Calculations on a (10-10)-oriented Cu2SnBi surface (space group P-3m1) (3.7 Å thin film) with PBEsol yield a surface formation energy of 0.59 J/m².
Calculations on neutral germanium on the silicon site (site 1 of 5) in Ge2Si9C (space group Cm) (supercell size: 48 atoms, reference: pure elements) with r²SCAN+rVV10 (remark: doubtful: the cell isn't fully relaxed) yield an E_f of 0.24 eV.
Calculations on a (010)-oriented slab of Pt5In (t_film ≈ 8 Å, surface ∥ parent {110}_cubic, outermost Pt → Rh) with r2SCAN yield an average DOS within approximately ±0.2 eV of the Fermi level of 0.868 states/eV per atom, a spin polarisation near the Fermi level of -11.55 % and a largest single-site spin moment (m_max) of 0.880 μ_B.
Calculations on nitrogen incorporated on the oxygen sublattice (site 5 of 5) in Cs2Bi2O5 (space group P1) (10% N doping) with PBEsol yield an a of 5.961 Å, a unit cell dimension b of 6.476 Å, a c-axis lattice parameter of 7.135 Å, a ⟨d⟩ from the doped site to its 2 NNs of 2.154 Å and a change in average atomic volume of 1.211 %.
With PBEsol, we obtain for a neutral zinc vacancy (site 2 of 3) in Mg3Cd2Zn3O8 (space group Cm) (32-atom host supercell) (remark: doubtful: the moment doesn't fit the electron count, so bands are partly filled on this k-mesh) a total magnetic moment per cell of 1.847 μ_B and a largest single-site spin moment (m_max) of 0.293 μ_B.
With r2SCAN, we obtain for a (100)-oriented MgLaCu2Al surface (space group I-4m2) (4.1 Å thin film) a mean nearest-neighbor separation of 2.546 Å, a film thickness measured between the outermost atomic centers of 3.247 Å and a minimum atomic pair distance r_min of 2.397 Å.
Calculations on a neutral aluminum vacancy (next to 5 Al, 8 Cu and 1 Ti) in TiCu7Al5 (space group C2) (26-atom host supercell) with HISS yield an average DOS within approximately ±0.4 eV of the Fermi level of 0.291 states/eV per atom.
With HSE06, we obtain for selenium incorporated on the silicon sublattice (site 1 of 2) in two-layer pseudowollastonite (calcium metasilicate) (1 out of 6) a computed width of the largest electronic gap close to E_F of 3.994 eV and a computed energy separation between the highest filled and lowest empty states of 3.994 eV.
Calculations on boron incorporated on the oxygen sublattice in Y2Sc6O (space group Fm-3m) (1 out of 4) with HSE06 (remark: doubtful: it includes the strain energy of another functional's geometry) yield a substitutional energy of 4.76 eV.
With HSE06, we obtain for tellurium incorporated on the iodine sublattice (site 3 of 4) in Cs2HgI4 (cesium tetraiodomercurate) (space group P2_1) (1 out of 16) a computed width of the largest electronic gap close to E_F of 0.744 eV and a computed energy separation between the highest filled and lowest empty states of 0.000 eV.
Calculations on a neutral Hf vacancy in HfNi7As2 (space group I4/mmm) (50-atom cell, from the pure elements) with MACE-MPA-0 (machine-learned potential) yield an E_f of 4.04 eV.
Calculations on the (001) surface of Ni6Cu5Al (space group Immm) (10.7 Å film) with PBEsol yield an electron work function of 4.92 eV.